First-principles data

| compound | symmetry | method | net moment [μB/atom] |
|---|---|---|---|
| triclinic CrHf₂O₆ | P1̄ | r²SCAN+U | 0.2 |
| α-germanium selenide | - | vdW-DF3-opt2 | 0.0 |